Calculated properties

K3Au3As2 (space group R-3m) by sX-LDA (remark: doubtful) => electron effective mass 0.35 m_e
V2Pt (space group I4/mmm), (110) surface, 9.3 Å film by PBEsol => theoretical band gap 0.00 eV
Sn2NbZrTe8 (space group Pm) by rev-vdW-DF2 => density of states within about 0.4 eV of the Fermi level 0.528 states/eV per atom
TiFe2Al (space group Fm-3m), (110) surface, 6.1 Å film by PBEsol => density of states within about 0.2 eV of the Fermi level 1.128 states/eV per atom, spin polarisation near the Fermi level -34.52 %, largest spin moment on one atom 1.467 μB
AgAu6 (space group P4/mmm), Ni_Ag defect, 1 of 4 replaced by PBEsol => density of states within about 0.4 eV of the Fermi level 0.314 states/eV per atom
HfCu2Si2 (space group I4/mmm), (100) surface, 5.5 Å film by LDA (remark: doubtful: it includes the strain energy of another functional's geometry) => surface energy 2.24 J/m2
Al2Fe5 (space group R-3m), V_Fe (q = 0) defect (site 2 of 3), supercell of 28 atoms, under iron-rich conditions by PBEsol => formation energy 1.87 eV
MgBa2S2I2 (space group I4/mmm) by N12 => elastic constant C33 42.07 GPa, elastic constant C44 15.01 GPa, Poisson's ratio (Hill average) 0.248, longitudinal speed of sound in a polycrystal 3.500 km/s, transverse speed of sound in a polycrystal 2.026 km/s, elastic Debye temperature 212.9 K